Simulation summary

Crystal, Case, Theory, Mean density of states in a window of roughly ±0.2 eV centred on E_F [states/eV per atom]
Ti2Pd, "(101) film, about 12 Å thick, with Mg for the outermost Ti", HISS, 0.584